Simulation summary

## HF on F-precovered Mo(321) (7.2 F/nm²), supercell area of 1.11 nm²
rev-vdW-DF2 results
remark: an adsorbed state may be short-lived
net Bader charge on the adsorbate: -0.02 e
work function change on adsorption: -0.18 eV
highest harmonic wavenumber of the adsorbate: 3308 cm-1

## single-atom O adsorbate on the mixed Co+Si termination of CoSi$_{2}$(110)
rev-vdW-DF2 results
net Bader charge on the adsorbate: -1.59 e
work function change on adsorption (one adsorbate per 1.21 nm²): 0.11 eV
highest harmonic wavenumber of the adsorbate: 563 cm-1

## Ru(CH$_{2}$CHCHCH)(CO)$_{3}$ on Ru(0001)
rev-vdW-DF2 results
net Bader charge on the adsorbate: -1.29 e
work function change on adsorption (one adsorbate per 1.59 nm²): -0.11 eV
highest harmonic wavenumber of the adsorbate: 3110 cm-1

## (1,3-cyclohexadiene)(methylcyclopentadienyl)iridium adsorbed on α-cristobalite SiO2(101) with 4.9 single silanols per nm², 0.61 intact molecules per nm²
r²SCAN+rVV10 results
net Bader charge on the adsorbate: 0.07 e
vacuum level shift on adsorption: -0.37 eV